{"compound": "FrTlCl3", "space_group": "R-3", "system": "Rb substituting for Fr, 1 in 6", "method": "mBEEF", "computed largest energy gap near the Fermi level [eV]": 1.936, "computed energy gap between occupied and unoccupied states [eV]": 1.669}
{"compound": "MnCa3N3", "space_group": "No. 63", "method": "HSE", "computed largest energy gap near the Fermi level [eV]": 1.536, "computed energy gap between occupied and unoccupied states [eV]": 1.536, "largest single-site spin moment (m_max) [μ_B]": 1.851}
{"compound": "GaSeS", "space_group": "No. 1", "method": "HSE", "computed largest energy gap near the Fermi level [eV]": 1.842, "computed energy gap between occupied and unoccupied states [eV]": 1.842}
{"compound": "PrTeCl", "space_group": "No. 129", "system": "Se_Cl, x_Se = 12.5%", "method": "HSE", "computed largest energy gap near the Fermi level [eV]": 0.906, "computed energy gap between occupied and unoccupied states [eV]": 0.000}
{"compound": "ordered Ga0.75Al0.25As0.5Sb0.5", "space_group": "No. 5", "system": "Ga_Al (q = 0), calculated in a cell of 32 atoms", "method": "HSE", "computed largest energy gap near the Fermi level [eV]": 1.213, "computed energy gap between occupied and unoccupied states [eV]": 1.213}
{"compound": "Ti2Si3C5", "space_group": "No. 119", "system": "Ta_Ti, 1 of 10 replaced", "method": "r²SCAN", "remark": "doubtful", "computed largest energy gap near the Fermi level [eV]": 0.519}
{"compound": "GeAs2Te4", "space_group": "No. 166", "method": "LDA", "computed largest energy gap near the Fermi level [eV]": 0.218, "computed energy gap between occupied and unoccupied states [eV]": 0.218}
{"compound": "Cd3HgZn2Te6", "space_group": "Pm", "method": "r²SCAN", "computed largest energy gap near the Fermi level [eV]": 0.847, "computed energy gap between occupied and unoccupied states [eV]": 0.847}
{"compound": "ordered Cd0.125Zn0.875S0.75Te0.25", "space_group": "No. 8", "system": "Li_i (q = 0), calculated in a cell of 32 atoms", "method": "r2SCAN+SOC", "computed largest energy gap near the Fermi level [eV]": 1.190, "computed energy gap between occupied and unoccupied states [eV]": 0.000}
{"compound": "GdCuOSe", "space_group": "P4/nmm", "system": "As substituting for Se, 1 in 8", "method": "HSE", "computed largest energy gap near the Fermi level [eV]": 1.943, "computed energy gap between occupied and unoccupied states [eV]": 0.000, "largest single-site spin moment (m_max) [μ_B]": 6.847}
{"compound": "SiCl2 (silicon dichloride)", "space_group": "No. 62", "method": "HSE06+D3(BJ)", "computed largest energy gap near the Fermi level [eV]": 2.807, "computed energy gap between occupied and unoccupied states [eV]": 2.807}
{"compound": "ordered In0.5Ga0.5P0.25As0.75", "space_group": "No. 6", "system": "Mg_Ga (next to 3 As and 1 P), x_Mg = 12.5%", "method": "HSE", "computed largest energy gap near the Fermi level [eV]": 0.839, "computed energy gap between occupied and unoccupied states [eV]": 0.000}
{"compound": "B3N2P", "space_group": "C222", "system": "O substituting for N (site 3 of 3), 1 in 8", "method": "r²SCAN", "computed largest energy gap near the Fermi level [eV]": 1.117, "computed energy gap between occupied and unoccupied states [eV]": 1.117}
{"compound": "RhAgF4", "space_group": "No. 14", "system": "Ag_Rh (q = 0), calculated in a cell of 24 atoms", "method": "GGA-PBEsol", "remark": "doubtful: the moment doesn't fit the electron count, so bands are partly filled on this k-mesh", "computed largest energy gap near the Fermi level [eV]": 0.479, "computed energy gap between occupied and unoccupied states [eV]": 0.000}
{"compound": "In2Sc3YN6", "space_group": "No. 164", "method": "HISS", "computed largest energy gap near the Fermi level [eV]": 2.537, "computed energy gap between occupied and unoccupied states [eV]": 2.537}
{"compound": "Sr2GeTe4", "space_group": "No. 40", "system": "V_Te (q = 0) (site 1 of 3), calculated in a cell of 28 atoms", "method": "HSE", "computed largest energy gap near the Fermi level [eV]": 1.148, "computed energy gap between occupied and unoccupied states [eV]": 1.148}
{"compound": "Al2CO (aluminum monoxycarbide)", "space_group": "No. 115", "method": "GW (G0W0@r2SCAN)", "computed largest energy gap near the Fermi level [eV]": 2.420, "computed energy gap between occupied and unoccupied states [eV]": 2.420}
{"compound": "Ag2MgGeS4", "space_group": "No. 82", "system": "Se_S, 1 of 16 replaced", "method": "HSE", "computed largest energy gap near the Fermi level [eV]": 2.384, "computed energy gap between occupied and unoccupied states [eV]": 2.384}
{"compound": "MnY2Se4", "space_group": "No. 141", "system": "Fe_Mn, 1 of 4 replaced", "method": "mBEEF", "remark": "doubtful", "computed largest energy gap near the Fermi level [eV]": 0.798, "computed energy gap between occupied and unoccupied states [eV]": 0.798}
{"compound": "AlCdSbTe", "space_group": "No. 160", "method": "mBJ", "computed largest energy gap near the Fermi level [eV]": 1.730, "computed energy gap between occupied and unoccupied states [eV]": 1.730}
{"compound": "InAlS3", "space_group": "P63/mmc", "method": "HSE", "computed largest energy gap near the Fermi level [eV]": 2.163, "computed energy gap between occupied and unoccupied states [eV]": 2.163}
{"compound": "AlMgNO", "space_group": "No. 29", "system": "Ca_Mg, 1 of 8 replaced", "method": "v2-sregTM", "computed largest energy gap near the Fermi level [eV]": 2.981, "computed energy gap between occupied and unoccupied states [eV]": 2.981}
{"compound": "GaBP2", "space_group": "No. 156", "system": "B_Ga (q = 0) (site 1 of 2), calculated in a cell of 32 atoms", "method": "PBE0", "computed largest energy gap near the Fermi level [eV]": 1.828, "computed energy gap between occupied and unoccupied states [eV]": 1.828}
{"compound": "Zr5S2Se8", "space_group": "C2/m", "system": "neutral Se vacancy (site 4 of 4), 30-atom cell", "method": "HSE06+D3(BJ)", "remark": "doubtful: the moment doesn't fit the electron count, so bands are partly filled on this k-mesh", "computed largest energy gap near the Fermi level [eV]": 0.660, "computed energy gap between occupied and unoccupied states [eV]": 0.000, "net spin magnetic moment per cell [μ_B]": 1, "largest single-site spin moment (m_max) [μ_B]": 0.312}